HSE06 hybrid DFT gives H4NO4RbS [Pnma] a theoretical band gap of 7.05 eV.
r²SCAN+U+rVV10 predicts that LiTlMnCl6 [P312] has a mean Mn spin moment together with the spin it induces in its surroundings of 5 Bohr magnetons.
r2SCAN meta-GGA predicts that Cl5Gd3O6Si2 [C2/m] has a B/G of 1.89, a longitudinal speed of sound of 4.72 km s⁻¹, a shear-wave speed cs of 2.62 km s⁻¹, a Debye velocity of 2.92 km s⁻¹, a Debye temperature of 321 K and an amorphous limit of the lattice thermal conductivity of 0.75 W m⁻¹ K⁻¹.
r2SCAN meta-GGA gives CaGaPt2Zn [I-4m2] an interband ε2 averaged over 800–2500 nm of 28.
r2SCAN meta-GGA gives Ti6CN3 [P21/m] a free-carrier plasma frequency of 2.30 eV, an rms Fermi velocity ⟨v_F²⟩^(1/2) of 2.37 ×10⁵ m/s, a product of resistivity and mean free path of 23.6 ×10⁻¹⁶ Ω m², a smallest principal plasma frequency of 1.82 eV, an ωp,max of 2.57 eV and a best-axis ρλ of 20.5 ×10⁻¹⁶ Ω m².
r²SCAN+rVV10 gives EuI3Rb [Cmcm] a me* (DOS) of 0.48 m0, an effective DOS Nc (T = 300 K) of 8.3e+18 cm⁻³, a gap to the next-higher conduction band in the same spin channel of 0.06 eV, an energy offset to the CBM of the other spin channel of 0.47 eV, a mh* of 37 m0 and a mdh* of 23 m0.
r2SCAN meta-GGA gives NiSc3Zn [Cmcm] a C11 of 135 GPa, a C12 of 58.1 GPa, a C13 of 53.7 GPa, a C22 of 124 GPa, a C23 of 60.3 GPa and a C33 of 134 GPa.
r2SCAN meta-GGA predicts that Hf2Cu3Ag [P4mm] has an avg. Bader vol. (Hf) of 14.6 Å3, an avg. Bader vol. (Cu) of 15.4 Å3 and an avg. Bader vol. (Ag) of 19.2 Å3.
r²SCAN+U predicts that Ba2F9KNi2 [R3m] has a theoretical smallest direct band-gap energy Eg,dir of 5.27 eV.
r²SCAN+rVV10 gives AsGeP [C2] a Vzz at the Ge nucleus of 3.05 ×10²¹ V/m², a Ge quadrupolar asymmetry parameter ηQ of 0.00, a magnitude of the Ge quadrupole coupling constant of 14.5 MHz, a highest-frequency Ge NQR line of 2.41 MHz, a Vzz at the As nucleus of -13.1 ×10²¹ V/m² and an As quadrupolar asymmetry parameter ηQ of 1.
r2SCAN meta-GGA gives BLaSe3 [P2_1/c] an avg. Bader vol. (La) of 22.1 Å3, an avg. Bader vol. (B) of 6.8 Å3 and an avg. Bader vol. (Se) of 30.5 Å3.
HSE06 hybrid DFT predicts that SrAgCrSe3 [P21/m] has a theoretical band gap of 0.89 eV.